First-principles data

With HSE06 hybrid DFT, we obtain for Cu$_2$CdSiTe$_2$Se$_2$ (Fmm2) (temperature: 300) a lattice thermal conductivity along c at 300 K by the Boltzmann equation in HSE06 of 2.63 W/(m K).